| compound | symmetry | system | theory | frequency at 50% cumulative lattice thermal conductivity [cm⁻¹] | frequency at 90% cumulative lattice thermal conductivity [cm⁻¹] |
|---|---|---|---|---|---|
| tetragonal platinum monosulfide | - | at 600 K | r²SCAN | 70 | 142 |
| double perovskite Ba2NiMoO6 | Fm-3m | at 600 K | r2SCAN+U | 75 | 243 |
| spinel magnesium scandium sulfide | - | at 600 K | r²SCAN | 56 | 164 |
| rubidium tetrachloroaurate(III) (RbAuCl4) | C2/c | at 300 K | r2SCAN+rVV10 | 25 | 71 |
| hexagonal GST-225 | P-3m1 | at 300 K | r2SCAN+rVV10 | 45 | 88 |
| CaFeP2O7 | P-1 | at 300 K | r2SCAN+U | 106 | 344 |
| cesium tetrathiotungstate (Cs2WS4) | Pnma | at 300 K | r2SCAN+rVV10 | 22 | 53 |
| zinc nickel titanium oxide ZnNiTiO4 | Imma | at 300 K | r2SCAN+U | 65 | 210 |
| Li2BeSiO4 | C2221 | at 600 K | r²SCAN | 92 | 269 |
| SnP2O7 | P21/c | at 300 K | r²SCAN | 72 | 270 |
| wurtzite manganese monoxide | P6_3mc | at 300 K | r2SCAN+U | 75 | 138 |
| InAsS4 | I-4 | at 300 K | r2SCAN+rVV10 | 37 | 64 |
| LiCa2SiN3 | P2_1/c | at 300 K | r²SCAN | 66 | 243 |
| black dioptase (CuSiO3) | R-3 | at 300 K | r²SCAN | 56 | 167 |
| Ba2Ca2P2O | I4/mmm | at 600 K | r2SCAN+rVV10 | 47 | 223 |
| Sc2IrO6 | P42/mnm | at 600 K | r²SCAN | 74 | 175 |